Task: estimate the r2SCAN-L result for Ag5RhPt2 (No. 156).
Answer: near-Fermi-level density of states (DOS, window half-width ≈ 0.2 eV) 0.647 states/eV per atom and near-EF spin polarization -14.48 %

Q: What does MACE-MPA-0 (machine-learned potential) give for S (sulfur) (No. 221)?
A: The elastic modulus C11 is 78.07 GPa, the elastic modulus C12 is 108.0 GPa and the elastic modulus C44 is 19.98 GPa.

Task: estimate the DFT-PBEsol result for L12 PdCu3 (+1.5% uniaxial strain along [110], other dimensions held) (remark: doubtful: the k-mesh, or the interpolation on it, may be too coarse).
Answer: near-Fermi-level density of states (DOS, window half-width ≈ 0.2 eV) 0.382 states/eV per atom and average vF 6.853 10⁵ m/s

Task: estimate the DFT (r2SCAN) result for Pt2NiAl4 (No. 166).
Answer: elastic modulus C33 269.0 GPa, elastic modulus C44 38.09 GPa, Poisson's ratio (Voigt–Reuss–Hill average) 0.383, polycrystalline longitudinal sound velocity 5.000 km/s, shear sound speed (polycrystalline) 2.181 km/s and Debye temperature derived from elastic moduli 298.9 K

Task: estimate the PET-OMat-S (machine-learned potential) result for Hf6Ga2C (No. 123).
Answer: ΔHf -0.38 eV per atom

Q: What does SCAN give for Sn7SiC4 (P3m1)?
A: The ΔHf is 0.71 eV per atom.

Q: What does v2-sregTM give for TaIr2 (No. 65)?
A: The near-Fermi-level density of states (DOS, window half-width ≈ 0.2 eV) is 0.476 states/eV per atom.

Q: What does HSEsol give for AgCo4Ni3 (No. 156) (-0.75% biaxial strain in the (0001) plane)?
A: The computed energy band gap is 0.00 eV.

Q: What does DFT-PBEsol give for ZnNi5 (No. 65) (-1.5% uniaxial strain along [100])?
A: The near-Fermi-level density of states (DOS, window half-width ≈ 0.2 eV) is 1.258 states/eV per atom, the near-EF spin polarization is -57.23 %, the max. atomic spin moment ms is 0.433 Bohr magnetons, the E_strained − E_unstrained is 1.060 meV per atom and the uniaxial normal stress (compression negative) is -2.147 GPa.

Q: What does DD-r2SCANH give for C5H4N2O2 (P21/m)?
A: The computed lowest direct band-gap energy E_dir is 6.332 eV.

Task: estimate the WC result for Ru3Pt (No. 44) (+1.5% shear strain between [100] and [010]).
Answer: near-Fermi-level density of states (DOS, window half-width ≈ 0.2 eV) 1.093 states/eV per atom and average vF 3.815 10⁵ m/s

Q: What does vdW-DF2 give for CrFe2Si3 (No. 65) (remark: doubtful: it includes the strain energy of another functional's geometry)?
A: The ΔHf is 0.10 eV per atom.